Computed values

DFT (r2SCAN) run on Rb12Zn17GeS24 (C2) finished: ΔEf = -1.12 eV/atom